Calculated properties

crystal	symmetry	theory	result
BiPaS4	P2/m	r2SCAN+rVV10	number of electrons in occupied 3p states per S atom 4.4; normalized first moment of the occupied S 3p projected density of states about the VBM -1.74 eV
YAg3Zn2	P63/mmc	r²SCAN	number of electrons in occupied 4d states per Y atom 2.5; centroid of the occupied Y 4d PDOS (E_F = 0) -2.12 eV; number of electrons in occupied 4d states per Ag atom 9.8; centroid of the occupied Ag 4d PDOS (E_F = 0) -5.11 eV; number of electrons in occupied 3d states per Zn atom 10; centroid of the occupied Zn 3d PDOS (E_F = 0) -7.53 eV